Simulation summary

With RPBE, we obtain for O substituting for N at the Σ3 (112)[1-10] symmetric tilt grain boundary in rock-salt TiN (one solute atom per 0.88 nm²) (remark: not checked against measurements) a segregation energy at the most stable site, relative to a substitutional site in bulk TiN (negative = favorable segregation) of -0.62 eV.
With HSE06 ΔSCF on r2SCAN+rVV10 geometries, we obtain for a C atom (in C8H17Cu2N2; bonded to H, N and 2 C; one of 2 alike) of the adsorbed product of the step O-H* + [Cu(iPr-amd)]2 → O-Cu2(iPr-amd)* + HiPr-amd (iPr-amd = N,N'-diisopropylacetamidinato) on hydroxylated α-Al2O3(0001), with 15.3 bridging OH per nm² (coverage 0.73 per nm²) (remark: its lab check passed, but had no case like this; the product may have lower forms) a C 1s core ionization energy (relative to the vacuum level of the surface with no adsorbate, calibrated using one experimental peak) of 290.39 eV.
With r²SCAN, we obtain for a Zn atom (bonded to 4 O; 2.46 Å from the defect) at interstitial H (charge -1; as a hydroxyl; nearest metals Zn at 2.2 Å, Zn at 2.4 Å, Zn at 2.5 Å, Zn at 2.6 Å and Zn at 2.7 Å) in Ga-Zn-O in the amorphous phase (Ga:Zn at. ratio 1:2) (remark: such values missed their lab check; a learned potential made the glass; metals trap two of the electrons, and in HSE06 such forms are almost never as stable as charge +1; includes a lasting rearrangement of the glass) a ⁶⁷Zn quadrupole coupling C_Q (eQV_zz/h) of 27.0 MHz and a quadrupole asymmetry parameter η of 0.85.
With ωB97M-V/C-PCM//B3LYP-D4, we obtain for the aqueous cleavage of the Si-C bond of Si(OH)3-CH2Si(OH)3 (a cluster model of SiC or SiCO) by water (3 further explicit waters, in pure water, associative path) (remark: this method missed its lab check) an activation free energy at 25 °C (largest rise from the reactants or any earlier minimum) of 176.7 kJ mol⁻¹ and a lg(k/s⁻¹) per bond from Eyring theory in pure H2O at 25 °C of -18.2.
With rev-vdW-DF2, we obtain for the reaction Ru(cymene)(chd)* → Ru(cyclo[C(CH(CH2)(CH3))CHCHC(CH3)CHCH])(chd)* + H* on Ru(10-15) precovered with 5.9 O per nm² (1.69 nm² cell, chd: 1,3-cyclohexadiene, cymene: p-cymene) (remark: the layer rearranges into a higher form than its reference, and a lower one may exist; the search may have missed a lower arrangement of the layer) a breaking C-H bond distance at the TS of 1.53 angstrom, an imaginary frequency of the transition state (magnitude, rigid slab) of 810 cm-1, a net Bader charge on the adsorbate in the activated complex of -0.26 e and a ΔZPE‡ (forward) of -0.12 eV.
Calculations on Li on In's site in wurtzite InN (P63mc) (with chemical potentials relative to the elements of -0.84 eV for Li and 0 eV for In) with r2SCAN with HSE06 band edges + a hydrogenic model with r2SCAN's band mass (remark: an unsure finite-size correction; not checked against measurements) yield a ΔEf(q = +1) with the Fermi energy at the VBM of 2.71 eV and a ΔEf(q = 0) with the Fermi energy at the VBM of 3.39 eV.
With RPBE//rev-vdW-DF2, we obtain for Pt(CH3)2(CO)* → Pt(CH3)(CO)* + CH3* on Pt(111) (remark: this method puts whole depositions too far uphill) a reaction energy E_rxn, non-interacting separate adsorbates of -0.22 eV.
With r²SCAN, we obtain for the Ni interstitial defect in hydrogenated amorphous silicon nitride with excess Si (SiN:H, 13 at.% H) (charge 0, mean over cells) (remark: the glass is a bond-switching model) a saddle-point net spin moment for migration of 0.0 μ_B, a NN distance of Ni (migration transition state, TS) of 1.72 angstrom and a network deformation energy of the glass in the activated state of the diffusion hop of 0.96 eV.